{"compound": "In2ScY2", "space_group": "#127", "system": "(100) slab, film thickness 15.6 Å", "method": "BEEF-vdW", "electron work function [eV]": 3.5}
{"compound": "Pd3CoFe2", "space_group": "#123", "system": "(110) slab, film thickness 3.7 Å", "method": "r2SCAN", "electron work function [eV]": 4.6}